When trigonal La₂Ir intermetallic (space group P-3m1, no. 164) is calculated with r2SCAN+rVV10, the absorption of a small sphere in water (400 to 700 nm) is 21 μm²/μm³ and the absorption of a small sphere in water (700 to 1350 nm) is 5.9 μm²/μm³.
We ran DFT (r2SCAN) on orthorhombic GdY₂Mg₃Pd₂Ag (space group Amm2, no. 38) and found that its electrons per atom (filled shells, Pd 4d) is 9.4, its band centre from the Fermi level (filled shells, Pd 4d) is -3.37 eV, its electrons per atom (filled shells, Ag 4d) is 9.8 and its band centre from the Fermi level (filled shells, Ag 4d) is -5.59 eV.
When monoclinic sodium lithium chromium bromide (Na₃Li₃CrBr₈) (space group C2/m, no. 12) is calculated with hybrid DFT (HSE06), the theoretical least direct gap is 2.80 eV.
When hexagonal YCuSn intermetallic (space group P6₃/mmc, no. 194) is calculated with DFT (r2SCAN), the absorption of a small sphere in water (400 to 700 nm) is 20 μm²/μm³ and the absorption of a small sphere in water (700 to 1350 nm) is 4.4 μm²/μm³.
We ran r2SCAN+rVV10 on tetragonal francium calcium bromide (Fr₂CaBr₄) (space group I4/mmm, no. 139) and found that its mean Bader charge (Fr) is 0.86 e, its mean Bader charge (Ca) is 1.55 e and its mean Bader charge (Br) is -0.82 e.
When monoclinic barium iridium bromide (Ba₄IrBr₄) (space group C2/m, no. 12) is calculated with r2SCAN+rVV10, the electrons per atom (filled shells, Ba 5p) is 5.9, the band centre from the Fermi level (filled shells, Ba 5p) is -14.50 eV, the electrons per atom (filled shells, Ir 5d) is 8.9, the band centre from the Fermi level (filled shells, Ir 5d) is -2.02 eV, the electrons per atom (filled shells, Br 4p) is 5.8 and the band centre from the Fermi level (filled shells, Br 4p) is -5.33 eV.
When C5H5N6NaO (space group P21/c) is calculated with r2SCAN+rVV10, the bulk over shear modulus is 2.26, the longitudinal sound speed is 4.34 km/s, the transverse sound speed is 2.29 km/s, the mean sound speed is 2.56 km/s, the Debye temperature is 354 K and the minimum lattice thermal conductivity is 1.1 W/(m K).
When cubic NbNi₄Pd intermetallic (space group F-43m, no. 216) is calculated with DFT (r2SCAN), the absorption of a small sphere in water (400 to 700 nm) is 11 μm²/μm³ and the absorption of a small sphere in water (700 to 1350 nm) is 2.9 μm²/μm³.
When orthorhombic magnesium rubidium phosphate (space group Pna2₁, no. 33) is calculated with DFT (r2SCAN), the field gradient Vzz (Rb) is 4.06 ×10²¹ V/m², the field gradient's asymmetry (Rb) is 0.45, the quadrupole coupling size (Rb) is 13.1 MHz, the highest NQR line (Rb) is 6.76 MHz, the field gradient Vzz (Mg) is 0.37 ×10²¹ V/m² and the field gradient's asymmetry (Mg) is 0.51.
We ran r2SCAN+rVV10 on monoclinic gadolinium indium iodide (GdInI₆) (space group C2, no. 5) and found that its hole mass (at 6° from [101]) is 0.69 m_e, its hole mass (at 6° from [10−1]) is 2.4 m_e and its hole mass (along b) is 4.3 m_e.
We ran DFT (r2SCAN) on cubic TaCoRuGa intermetallic (space group F-43m, no. 216) and found that its plasma frequency is 3.01 eV, its rms Fermi velocity is 3.93 ×10⁵ m/s and its resistivity times mean free path is 22.0 ×10⁻¹⁶ Ω m².
When Ba2PdGa (space group R3m) is calculated with r2SCAN+rVV10, the plasma frequency is 2.69 eV, the rms Fermi velocity is 3.76 ×10⁵ m/s, the resistivity times mean free path is 30.7 ×10⁻¹⁶ Ω m², the lowest plasma frequency is 1.95 eV, the highest plasma frequency is 3.00 eV and the resistivity times mean free path along best axis is 25.5 ×10⁻¹⁶ Ω m².
We ran r2SCAN+U on trigonal cesium plutonium vanadium chloride (CsPuVCl₆) (space group P312, no. 149) and found that its mean Bader basin volume (Cs) is 39.5 Å³, its mean Bader basin volume (Pu) is 20.7 Å³, its mean Bader basin volume (V) is 11.6 Å³ and its mean Bader basin volume (Cl) is 33.6 Å³.
We ran DFT (r2SCAN) on rhombohedral YAu₂Al intermetallic (space group R-3m, no. 166) and found that its energy of formation is -0.77 eV per atom.
We ran DFT (r2SCAN) on monoclinic La₂MgCo intermetallic (space group C2/m, no. 12) and found that its mean Bader charge (La) is 0.74 e, its mean Bader charge (Mg) is 0.04 e and its mean Bader charge (Co) is -1.52 e.
We ran DFT (r2SCAN) on rhombohedral FeCo₄Ga₃ intermetallic (space group R-3m, no. 166) and found that its net moment is 0.00 μB per atom.